DFT results

- HgIBr (space group Pmmn, no. 59): r2SCAN+rVV10, averaged at 300 K avg. mh* 0.94 mₑ
- ZnGaSe₂ (space group P3m1, no. 156): r2SCAN+D4, averaged at 300 K avg. mh* 0.53 mₑ
- 4H-SnSe₂: a calculation of effective masses (r2SCAN on HSE06+D3's structure, without spin-orbit coupling) avg. mh* 0.90 mₑ, effective hole mass mh* along the direction of smallest mass 0.41 mₑ, maximum eigenvalue of the hole effective-mass tensor 2.20 mₑ, DOS effective mass md* for holes 3.48 mₑ, vertical energy spacing from the valence band edge to the next band below 0.44 eV, closest approach in energy of the top valence band to the next lower band around the VBM 0.06 eV
- α-PtO₂ (space group P3̄m1, no. 164): r2SCAN+D4, averaged at 300 K avg. mh* 2.66 mₑ